First-principles data

Calculations on cubic ZrMnIrGe [F-43m, #216] with MACE-MPA-0+D3(BJ) (machine-learned potential) yield an elastic tensor component C11 of 165.6 GPa, an elastic tensor component C12 of 181.7 GPa and an elastic tensor component C44 of 68.45 GPa. Calculations on InGe [F-43m] with PET-OMat-S (machine-learned potential) yield an elastic tensor component C11 of 32.53 GPa, an elastic tensor component C12 of 42.88 GPa and an elastic tensor component C44 of -18.71 GPa. Calculations on cubic SiH4 (monosilane) [I-43m, #217] with r2SCAN+D3(BJ) yield an elastic tensor component C11 of 3.59 GPa, an elastic tensor component C12 of 4.08 GPa and an elastic tensor component C44 of 5.37 GPa. With DFT-r2SCAN, we obtain for cubic VPb [P213, #198] (remark: doubtful: the cell is unstable against strain in DFT) an elastic tensor component C11 of 163.1 GPa, an elastic tensor component C12 of 86.93 GPa and an elastic tensor component C44 of -34.29 GPa.